Ge3 La2 Mn1 Rh4 in P-4m2, tetragonal, neutral Vac<sub>Rh</sub> (site 3 of 3), 30-atom cell, from the pure elements by PET-OMat-S (machine-learned potential) (remark: not the ground state) -> formation energy E<sub>f</sub> 1.56 eV
I1 Sb1 Zn1 in Cmcm, orthorhombic, neutral I<sub>Zn</sub>, 30-atom cell, from the pure elements by PET-OMat-S+D3(BJ) (machine-learned potential) -> formation energy E<sub>f</sub> 1.29 eV
Y2H2ClI3 in P3m1, neutral Y vacancy (site 1 of 2), 32-atom cell, from the pure elements by r2SCAN+D3(BJ)-ATM -> formation energy E<sub>f</sub> 9.49 eV
Cu1 Mo4 Nb1 Pt2 in P-4m2, tetragonal, neutral Vac<sub>Nb</sub>, 32-atom cell, from the pure elements by PET-OMat-S (machine-learned potential) -> formation energy E<sub>f</sub> 2.71 eV
Cd1 Hg3 S2 Te2 in Amm2, orthorhombic, neutral Vac<sub>Te</sub> (next to 4 Hg), 32-atom cell, from the pure elements by DFT-HSE06 (remark: doubtful: it includes the strain energy of another functional's geometry) -> formation energy E<sub>f</sub> 1.54 eV
O3 Sr1 Ti1 in R-3c, rhombohedral, neutral Vac<sub>Sr</sub>, 40-atom cell, from the pure elements by r2SCAN-L (remark: doubtful: it includes the strain energy of another functional's geometry) -> formation energy E<sub>f</sub> 8.82 eV
Sn1 Ti8 in I4/mmm, tetragonal, neutral Sn<sub>Ti</sub> (next to 1 Sn and 11 Ti), 27-atom cell, Ti-rich by DFT-r2SCAN -> formation energy E<sub>f</sub> 0.25 eV
Y2GaSi2 in P4/mbm, neutral Y-on-Ga antisite, 30-atom cell, from the pure elements by PET-OMat-S (machine-learned potential) -> formation energy E<sub>f</sub> 0.46 eV
In2 S5 Zn2, neutral Vac<sub>In</sub> (4-fold site) in a sheet, 36-atom cell, from the pure elements by MACE-MPA-0+D3(BJ) (machine-learned potential) -> formation energy E<sub>f</sub> 1.54 eV
Mg7Sc in I4/mmm, neutral Mg vacancy (next to 12 Mg), 72-atom cell, Mg-rich by PET-MAD-S 1.6 (machine-learned potential) -> formation energy E<sub>f</sub> 0.92 eV
K1 Lu1 O2 in P6<sub>3</sub>/mmc, hexagonal, neutral Vac<sub>Lu</sub>, 32-atom cell, from the pure elements by DFT-PBEsol -> formation energy E<sub>f</sub> 12.51 eV
S1 Se2 Te1 Zn4 in I-4, tetragonal, neutral Se<sub>S</sub>, 32-atom cell, from the pure elements by DFT-PBEsol -> formation energy E<sub>f</sub> 0.24 eV
Co2 Zn1 Zr3 in P4/mmm, tetragonal, neutral N<sub>i</sub>, 24-atom cell, from the pure elements by DFT-HSE06 (remark: doubtful: it includes the strain energy of another functional's geometry) -> formation energy E<sub>f</sub> -3.17 eV
Au1 Cr4 In1 S8 in F-43m, cubic, neutral Vac<sub>S</sub> (next to 3 Cr and 1 In), 28-atom cell, from the pure elements by DFT-HSE06 (remark: doubtful: it includes the strain energy of another functional's geometry) -> formation energy E<sub>f</sub> 2.75 eV
Al1 Na1 Se2 in C2/m, monoclinic, neutral Vac<sub>Se</sub> (4-fold site), 32-atom cell, from the pure elements by DFT-PBEsol -> formation energy E<sub>f</sub> 3.01 eV
Au1 Co1 F6, neutral Vac<sub>F</sub> (site 2 of 3) in a sheet, 32-atom cell, from the pure elements by DFT-HSE06 (remark: doubtful: it includes the strain energy of another functional's geometry) -> formation energy E<sub>f</sub> 2.19 eV
Ca2 Ga4 Ir3 Zn1 in P-4m2, tetragonal, neutral C<sub>i</sub>, 30-atom cell, from the pure elements by DFT-HSE06 (remark: doubtful: it includes the strain energy of another functional's geometry) -> formation energy E<sub>f</sub> 1.84 eV
Cu2 Hf1 S1 Se2 in P-1, triclinic, neutral Xe<sub>i</sub>, 24-atom cell, from the pure elements by DFT-PBEsol -> formation energy E<sub>f</sub> 6.11 eV
Bi1 Mg1 Pt6 in P4/mmm, tetragonal, neutral Vac<sub>Bi</sub>, 32-atom cell, from the pure elements by PET-OMAD-S (machine-learned potential) -> formation energy E<sub>f</sub> 1.45 eV
La2GeS5 in Pbam, neutral S interstitial, 32-atom cell, from the pure elements by r2SCAN-L (remark: doubtful: it includes the strain energy of another functional's geometry) -> formation energy E<sub>f</sub> 1.30 eV
Cl2 Cs2 F4 Hf1 in C2/m, monoclinic, neutral Vac<sub>Cl</sub>, 36-atom cell, from the pure elements by SevenNet-0 (machine-learned potential) -> formation energy E<sub>f</sub> 2.73 eV
Ge3 Si10 Sn1 in R3m, rhombohedral, neutral Sn<sub>Si</sub> (site 9 of 10), 42-atom cell, from the pure elements by DFT-PBEsol -> formation energy E<sub>f</sub> 0.32 eV
Na5H4F in R-3m, neutral Na vacancy (site 3 of 3), 30-atom cell, from the pure elements by DFT-r2SCAN -> formation energy E<sub>f</sub> 3.48 eV
S1 Sc2 Se1 in R3m, rhombohedral, neutral Vac<sub>Sc</sub> (site 2 of 2), 52-atom cell, from the pure elements by AM05 (remark: doubtful: it includes the strain energy of another functional's geometry) -> formation energy E<sub>f</sub> 2.14 eV